Formula, Space group, Case, Method, Remark, Result
N2STh2 (11-20) surface, "P-3m1, #164", film thickness 4.0 Å, r²SCAN, -, ionization potential 4.0 eV
In4MgMnSe8, "R3m, #160", "substitutional S impurity at the Se site (next to 3 In and 1 Mg), 1-in-16 replacement", r²SCAN, not the ground state, DOS within ~0.4 eV of EF 0.098 states/eV per atom; spin polarization around the Fermi energy 93.10 %; net spin magnetic moment per cell 9.973 μB; highest spin magnetic moment among all atomic sites 4.501 μB